Computed values

| Compound | Case | Functional | Shortest nonbonded distance from H of the adsorbed species to O of the substrate surface [Å] | Largest-magnitude change in Br-H bond length on adsorption (signed) [Å] |
|---|---|---|---|---|
| HBr adsorbate on clean α-quartz SiO₂(0001), siloxane-terminated | coverage 0.70 per nm², intact | r2SCAN+rVV10 | 2.35 | 0.004 |